First-principles data

Q: What does HSE12s give for Ca2EuLa3Zn3In3 (Imm2)?
A: The volume is 29 Å³ per atom.

Q: What does DD-r2SCANH give for Mg2SrTeO6 (#148)?
A: The computed band gap is 6.7 eV.

Q: What does DFT-LDA give for Mo2P3 (#187) (+1.5% (0001) biaxial strain)?
A: The density of states within about 0.2 eV of the Fermi level is 0.213 states/eV per atom, the energy relative to the unstrained cell is 5.500 meV/atom and the mean in-plane stress, positive in tension is 3.949 GPa.

Task: estimate the DFT (r2SCAN) result for Al5As2Sb3 (R3m) (on the lattice of Ga5As2Sb3).
Answer: mean distance to the nearest neighbour 2.535 Å and mean distance from the Al site to its 4 nearest neighbours 2.581 Å

Q: What does DFT (r2SCAN) give for SnCs2Cl4Br2 (#139) (remark: without LO-TO splitting)?
A: The highest zone-center phonon frequency is 289 cm⁻¹.

Q: What does B1WC give for CdZn3S2Te2 (R3m)?
A: The computed band gap is 0.7 eV.

Task: estimate the OFR2 result for Mo6NbHf (#123).
Answer: computed band gap 0.0 eV

Q: What does optB86b-vdW give for AlNiCoNb (#216) (under 6 GPa)?
A: The volume is 13 Å³ per atom.

Q: What does MACE-MPA-0 (machine-learned potential) give for VSe (#194) (-2.4% (0001) biaxial strain) (remark: not the ground state)?
A: The energy relative to the unstrained cell is 5.538 meV/atom and the mean in-plane stress, positive in tension is -2.022 GPa.

Q: What does hybrid DFT (HSE06) give for MgIn2ZrN4 (I-42m)?
A: The volume is 15 Å³ per atom.

Q: What does HISS give for Ag3LiCs2F6 (#5) (lattice parameters set to Cs2Na3LiF6 values)?
A: The computed smallest direct gap is 4.299 eV.

Q: What does DFT (PBEsol) give for Hg4SiGe3Te4 (#156) (-0.75% (0001) biaxial strain)?
A: The lowest optical phonon at the zone centre (negative if imaginary) is 44.06 cm⁻¹.

Q: What does BEEF-vdW give for ZnPt3CaSr (#160) (-0.75% uniaxial strain parallel to [1-100])?
A: The density of states within about 0.2 eV of the Fermi level is 0.328 states/eV per atom, the energy relative to the unstrained cell is 0.487 meV/atom and the uniaxial stress, positive in tension is -1.025 GPa.

Q: What does DFT (PBEsol) give for ordered PdIn0.5Al0.5 (#123)?
A: The bulk modulus is 148 GPa.

Q: What does GW (G0W0 from r2SCAN) give for ScInAlN3 (P3m1) (+2% biaxial strain in the (0001) plane)?
A: The computed band gap is 3.0 eV.

Q: What does PET-OMAD-S (machine-learned potential) give for ZnPb3STe2Se (#6)?
A: The bulk modulus is 29 GPa.

Task: estimate the DFT (PBEsol) result for Sn4AgCdMg2Sr2 (#21).
Answer: formation energy -0.4 eV per atom

Q: What does MACE-MPA-0 (machine-learned potential) give for La2AlSn (Amm2)?
A: The bulk modulus is 48 GPa.

Task: estimate the r2SCAN+SOC result for PtMo (#123).
Answer: density of states within about 0.2 eV of the Fermi level 0.822 states/eV per atom

Q: What does DFT (PBEsol) give for PbThK2SeS3 (#6)?
A: The static dielectric constant is 17.

Task: estimate the MACE-MPA-0 (machine-learned potential) result for TaBiSe4 (#88) (remark: without LO-TO splitting).
Answer: highest zone-center phonon frequency 220 cm⁻¹

Task: estimate the DFT-LDA result for SnGe12Si3 (P3m1) (-1.5% biaxial strain in the (0001) plane).
Answer: volume 22 Å³ per atom

Q: What does PET-OMat-S (machine-learned potential) give for Hg2MgTe3 (#8)?
A: The volume is 36 Å³ per atom.

Q: What does hybrid DFT (HSE06) give for Al3GaP3Sb (#8) (-3% uniaxial strain parallel to [010]) (remark: without LO-TO splitting)?
A: The highest zone-center phonon frequency is 434 cm⁻¹.

Task: estimate the AM05 result for ordered Cd0.75Zn0.25Se (#160).
Answer: volume 27 Å³ per atom

Q: What does AM05 give for β1-AlCu3 (#225) (+2% uniaxial strain parallel to [001]) (remark: doubtful: the k-mesh, or the interpolation on it, may be too coarse)?
A: The energy relative to the unstrained cell is 1.067 meV/atom and the uniaxial stress, positive in tension is 0.730 GPa.

As measured, unstrained Na3Sb (α, P63/mmc) has a band gap of 1.1 eV.
Q: What does rMGGAC give for cubic Na3Sb (#225) (+2.25% (001) biaxial strain)?
A: The computed band gap is 1.4 eV.

Q: What does r2SCAN+rVV10 give for ZnNiPdCa2 (#44)?
A: The formation energy is -0.4 eV per atom.

Task: estimate the DFT (PBEsol) result for Nb2AgB6 (#191).
Answer: bulk modulus 258 GPa

Task: estimate the rVV10 result for As4Se5 (P21/m) (at 3 GPa).
Answer: lowest optical phonon at the zone centre (negative if imaginary) 16.01 cm⁻¹

Q: What does DFT (r2SCAN) give for Rb4TeSeS4 (#8)?
A: The formation energy is -1.0 eV per atom.

Task: estimate the DFT (PBEsol) result for Ga3CdIn2Zn2Sr2 (#5).
Answer: density of states within about 0.4 eV of the Fermi level 0.339 states/eV per atom, highest zone-centre vibration of the computed cell 224.9 cm⁻¹ and energy of mixing from SrZnInGa2 and SrZnInCd2 in the Imm2 structure 11.61 meV/atom